First-principles data

crystal & symmetry & method & ε(0) \\
\hline
AlGaIn2O6 & P-6m2 & PBE & 11.9 \\